Compound; Symmetry; System; Functional; Remark; CBM effective mass [m0]; experiment
CN; Pnnm; at 16 GPa; rSCAN; doubtful: the k-points may have missed a band edge, or a crossing of bands; 0.97; -
Ca6SO2I6; P-31m, no. 162; -; MGGAC; -; 0.79; -
K2CaPbBr6; Fm-3m, no. 225; -; LDA; doubtful; 0.42; -
Te2Se; P6_3mc, no. 186; +1.5% uniaxial strain along [0001]; rev-vdW-DF2; -; 0.09; -
Mg4Sn3GeAs8; P1, no. 1; +2% uniaxial strain along [001]; r2SCAN; -; 0.10; -
tungsten(IV) selenide (WSe2); P-6m2, no. 187; -3% biaxial strain in the (0001) plane; HSE06+D3; -; 0.41; -
LaNa3Se3; R-3; -; PBEsol; -; 0.32; -
krypton (Kr); Fm-3m, no. 225; -; LDA+SOC; -; 0.51; Kr (solid, Fm-3m): electron mass = 0.5 m_e (from Wannier series of methyl iodide impurity, impurity absorption spectra)
Tl2MnSiSe4; I-42m, no. 121; -; HISS; -; 0.31; -
BaScCuSe3; Cmcm, no. 63; +3% uniaxial strain along [100]; r2SCAN; -; 0.70; -
CdBH5; C2/c; on the lattice of ZnBH5; GLLB-SC; -; 0.67; -
BaBi2Al2O7; R32, no. 155; -; PBEsol+D3(BJ); -; 0.85; -